Calculated properties

Q: What does r2SCAN meta-GGA give for the Cl interstitial (Clᵢ) in Nb₂N (P3̄1m) (another low site, Cl next to 6 Nb and 1 N, host N displaced off the lattice sites, 2.07 Å from the nearest ideal Nb site)?
A: The shortest Cl-Nb distance is 2.32 Å, the shortest Cl-N distance is 2.78 Å and the distance of Cl from the nearest vacated N site is 2.3 Å.